Calculated properties

## bare Cu(100) slab, surface Cu atom (bonded to 8 Cu, and to O of the adsorbate; 0.1 Å above the adsorbate-free surface's top heavy atom; one of 3 alike) beside reacted MoO2Cl2 (split into ClMoO2 (on Cu) and Cl (on Cu)), θ = 0.99 nm⁻²
r2SCAN ΔSCF on r2SCAN+rVV10 geometries results
remark: its lab check passed, but had no case like this; other products may be lower
Cu 2p3/2 BE (vs. EF, one-point calibration to experiment): 932.57 eV
Cu 2p3/2 chemical shift referenced to the substrate's own Cu 2p3/2 line: -0.24 eV
Cu 2p3/2 BE shift from the substrate line (initial-state part only): -0.30 eV
final-state contribution to the Cu 2p3/2 core-level shift relative to the substrate peak: 0.06 eV